r2SCAN+D3(BJ) run on Fr2CdTe2 [No. 72], substitutional indium impurity at the cadmium site, 1 in every 6 substituted (remark: doubtful: it includes the strain energy of another functional's geometry) finished: substitution energy = 0.8 eV
SCAN run on GeSiO4 [P21/c] (remark: doubtful: it includes the strain energy of another functional's geometry) finished: formation energy = -2.4 eV per atom